Simulation summary

Compound & Space group & Method & Remark & Energy of mixing from Si and C in the Fd-3m structure [meV/atom] \\
\hline
Si$_3$C & P-4m2, no. 115 & LDA & doubtful: it includes the strain energy of another functional's geometry & 271.5 \\